Crystal, Symmetry, Functional, Density of states at the Fermi level [per eV per atom]
orthorhombic SrAg₂Ga₃, No. 63, r2SCAN meta-GGA, 0.21